oxygen interstitial (O_i) in amorphous Ga-Zn oxide with Ga:Zn = 2:1, site forming a peroxide in charge state 0, one O bonded to Ga (1.90 Å) and two Zn (2.15 and 2.31 Å), the other to two Zn (2.01 and 2.04 Å); HSE06 (remark: a learned potential made the glass; not checked against measurements, and a related check on crystals missed; a single hole may be bound too weakly; one site in one model); effective U of the defect: -0.18 eV
interstitial O in amorphous In-Ga-Zn oxide (In:Ga:Zn = 2:1:1), at a site where it rests at charge 0 as a peroxide ion, with O bonded to In at 2.25 Å, In at 2.34 Å, and O bonded to In at 2.23 Å, In at 2.29 Å, In at 2.30 Å; HISS (remark: a learned potential made the glass; not checked against measurements, and a related check on crystals missed; a single hole may be bound too weakly; one site in one model; a lower form of another sort isn't counted); effective U of the defect: -0.83 eV
SiO2/Si(110), Si dangling bond (backed by three Si, a centre of the Pb family) near the interface, in the silicon, 1.0 Å away from interface 1; HSE06 (remark: one site in one model; this method failed its lab check); effective electron correlation energy, U_eff, of the defect in charge state 0: 0.85 eV
H_i at the a-SiO2/a-InGaZnO4 interface (model no. 2), on the a-InGaZnO4 side, 3.5 Å from interface 2, bonds: 1 O at charge +1, 1 Ga and 1 In at charge -1; HISS (remark: one site in one model; not converged with the cell's size; a charge may be bound only by the small cell; its depth differs with its charge; the same calculation in HSE06 missed its lab check); effective electron correlation energy, U_eff, of the defect in charge state 0: -6.33 eV
near-interface H interstitial at coherently strained Al0.25Ga0.75N on GaN(0001), 2.5 Å into the Al0.25Ga0.75N from interface 1, the Ga face, (0001), of GaN against Al0.25Ga0.75N, bonded to 1 N at charge +1, bonded to 3 Ga at charge -1; r²SCAN (remark: one site in one model; the same calculation in HSE06 missed its lab check); effective electron correlation energy, U_eff, of the defect in charge state 0: -1.48 eV
O-vacancy defect near the interface of an amorphous HfO2 film on amorphous InGaZnO4, distance to interface 1 = 4.0 Å, in a-InGaZnO4, Ga coordination number 3; HSE06 (remark: one site in one model; includes a wider rearrangement of the stack; not converged with the cell's size; a lower structure may be missing; this method missed its lab check); effective electron correlation energy, U_eff, of the defect in charge state +1: -1.51 eV
substitutional N at the O site in a-InGaZnO with In:Ga:Zn = 1:1:2, O site originally coordinated by Ga (1.90 Å), two Zn (2.08 and 2.25 Å) and In (2.09 Å); r²SCAN (remark: a learned potential made the glass; not checked against measurements, and a related check on crystals missed; a single hole may be bound too weakly; one site in one model; the holes would rather be in the valence band); effective U of the defect: 0.39 eV
O interstitial in amorphous InGaZnO4, at a site where it rests at charge 0 as a peroxide ion, with O bonded to Ga at 1.94 Å, Ga at 2.32 Å, and O bonded to Ga at 1.89 Å, Zn at 2.27 Å, Zn at 2.36 Å; DD-PBE0 (remark: a learned potential made the glass; not checked against measurements, and a related check on crystals missed; a single hole may be bound too weakly; one site in one model); effective U of the defect: -1.18 eV
interstitial O in amorphous Ga-Zn oxide (Ga:Zn = 1:5), at a site where it rests at charge 0 as a peroxide ion, with O bonded to Ga at 1.93 Å, Zn at 2.03 Å, Zn at 2.18 Å, and O bonded to Zn at 2.07 Å, Ga at 2.25 Å; r²SCAN (remark: a learned potential made the glass; not checked against measurements, and a related check on crystals missed; a single hole may be bound too weakly; one site in one model); effective U of the defect: 0.44 eV
near-interface H interstitial at coherently strained Al0.5Ga0.5N on GaN(0001), 2.4 Å into the Al0.5Ga0.5N from interface 1, the Ga face, (0001), of GaN against Al0.5Ga0.5N, bonded to 1 N at charge +1, bonded to 2 Al + 1 Ga at charge -1; TASK (remark: one site in one model; its depth differs with its charge; the same calculation in HSE06 missed its lab check); effective electron correlation energy, U_eff, of the defect in charge state 0: -1.99 eV
Si DB backed by three N atoms near the interface of Si3N4 with the polar faces of Al0.25Ga0.75N, a-Si3N4/Al0.25Ga0.75N(000-1) N-face, interface 2, 5.1 Å into the a-Si3N4; TASK (remark: one site in one model; the same calculation in HSE06 missed its lab check); effective electron correlation energy, U_eff, of the defect in charge state 0: 1.57 eV
substitutional N at the O site in a-InGaZnO with In:Ga:Zn = 4:2:3, on O site, pre-defect bond distances to Ga/Zn/In = 1.80/1.89/2.14 Å; HSE06 (remark: a learned potential made the glass; not checked against measurements, and a related check on crystals missed; a single hole may be bound too weakly; one site in one model); effective U of the defect: -0.34 eV